Computed values

crystal & symmetry & system & theory & E$_{vac}$ − E$_{CBM}$ [eV] \\
\hline
rhombohedral MgAgCl$_{3}$(10$\bar{1}$1) surface & R$\bar{3}$ & 10.7 Å film & r2SCAN & 3.60 \\